- niobium monoselenide (NbSe) in P-6m2: optB86b-vdW DOS near EF (about ±0.2 eV) 0.701 states/eV per atom, avg. Fermi velocity vF 4.902 10⁵ m/s
- ErZn5 in P6/mmm: MGGAC DOS near EF (about ±0.2 eV) 0.542 states/eV per atom, spin polarisation in the vicinity of the Fermi level -43.46 %, maximum local spin moment 2.910 μ_B
- FeRh2Zn in P4/mmm: DFT-PBEsol DOS near EF (about ±0.2 eV) 0.427 states/eV per atom, avg. Fermi velocity vF 4.177 10⁵ m/s, spin polarisation in the vicinity of the Fermi level 31.44 %, Voigt–Reuss–Hill shear modulus 87.49 GPa, modulus of elasticity (Hill average) 231.1 GPa, elastic stiffness coefficient c11 287.8 GPa
- Au2PSe in R-3m: DFT-r2SCAN DOS near EF (about ±0.2 eV) 0.427 states/eV per atom, avg. Fermi velocity vF 8.377 10⁵ m/s
- HfTiIr6 in Fm-3m: DFT-PBEsol DOS near EF (about ±0.2 eV) 0.730 states/eV per atom
- MoZn in I4/mmm, -1% biaxial strain in the (100) plane: r²SCAN+rVV10 DOS near EF (about ±0.2 eV) 0.336 states/eV per atom, strain energy 3.249 meV atom⁻¹, mean biaxial stress (tension positive) -3.576 GPa
- elemental tantalum (Ta) in Fd-3m: revTPSS DOS near EF (about ±0.2 eV) 1.054 states/eV per atom
- Lu2WMo in P4mm, -1% biaxial strain in the (100) plane: optPBE-vdW DOS near EF (about ±0.2 eV) 0.803 states/eV per atom, avg. Fermi velocity vF 3.460 10⁵ m/s
- Gd2Rh3Al in R-3m: DFT-PBEsol DOS near EF (about ±0.2 eV) 0.459 states/eV per atom, spin polarisation in the vicinity of the Fermi level -0.76 %, maximum local spin moment 6.807 μ_B
- Mn2Co4SiGe in P4/mmm: r²SCAN-L DOS near EF (about ±0.2 eV) 0.300 states/eV per atom, spin polarisation in the vicinity of the Fermi level 99.67 %, maximum local spin moment 3.154 μ_B
- HfTiSe2Te2 in P3m1, at 1.5 GPa: DFT-r2SCAN DOS near EF (about ±0.2 eV) 0.264 states/eV per atom
- Pt3Ni4Cu in I4/mmm: DFT-r2SCAN DOS near EF (about ±0.2 eV) 1.113 states/eV per atom, spin polarisation in the vicinity of the Fermi level -70.55 %, maximum local spin moment 0.862 μ_B
- SrMgZnSi2 in P42/mmc: TM DOS near EF (about ±0.2 eV) 0.309 states/eV per atom
- Ge7Si2C in R3m: GFN1-xTB (tight binding) DOS near EF (about ±0.2 eV) 0.099 states/eV per atom
- CaPt2AlSn in P4/nmm: DFT-PBEsol DOS near EF (about ±0.2 eV) 0.554 states/eV per atom, elastic stiffness coefficient c11 113.5 GPa, elastic stiffness coefficient c12 85.76 GPa, elastic stiffness coefficient c13 107.6 GPa, elastic stiffness coefficient c33 168.0 GPa, elastic stiffness coefficient c44 36.75 GPa
- W5Ni in Cmmm: DFT-HSE06 DOS near EF (about ±0.2 eV) 0.341 states/eV per atom